Computed values

Within r2SCAN+rVV10, orthorhombic LaScCo2GeSi in Imm2 (remark: doubtful: the cell and its end members may not have kept one structure) is found to have a mixing enthalpy with respect to P4mm La2Co2GeSi and P4mm Sc2Co2GeSi of 57.81 meV per atom.

An ultrathin sheet of monoclinic ordered W0.4Mo0.6S0.8Se1.2 in Cm (2-layer-thick film) was studied in rVV10, where its calculated bandgap equals 1.1 eV.

A bismuth-on-calcium substitution (BiCa) in tilasite (CaMgAsO4F) (substituted fraction x = 1/4) was studied in DFT-HSE06, where its a-axis lattice constant equals 6.754 Å, its unit-cell edge length b equals 8.974 Å, its c equals 7.269 Å, its ⟨dNN⟩ (dopant site, 7-fold coordination) equals 2.617 Å and its relative variation of the volume per atom equals 2.954 %.

Within r2SCAN+rVV10, a sodium-on-magnesium substitution (NaMg) in bridgmanite (magnesium metasilicate) in Pnma (substituted fraction x = 1/8) is found to have a total magnetization of the cell of 1 μ_B and a maximum atom-resolved spin moment of 0.107 μ_B.

Within r2SCAN+rVV10, a nickel-on-aluminum substitution (NiAl) in rhombohedral BaSrPdAl intermetallic in R3m (substituted fraction x = 1/7) is found to have a DOS near EF (about ±0.4 eV) of 0.844 states/eV per atom.

monoclinic Ra2BiSb3O12 in C2 was studied in DFT-r2SCAN, where its volume equals 17 Å3/atom.

Within DFT-PBEsol, a chlorine-on-selenium substitution (ClSe) (next to 4 Cr) in tetragonal magnesium chromium selenide (MgCr5Se8) in I-4m2 (substituted fraction x = 1/16) is found to have a DOS near EF (about ±0.4 eV) of 0.286 states/eV per atom, a spin polarisation in the vicinity of the Fermi level of 96.92 %, a total magnetization of the cell of 33 μ_B and a maximum atom-resolved spin moment of 3.697 μ_B.

The (1 0 1) face of tetragonal NbPd2Al3 intermetallic in P4/mmm (8.5 Å thick film) was studied in PET-OMat-S (machine-learned potential), where its surface energy σ equals 1.6 J m⁻².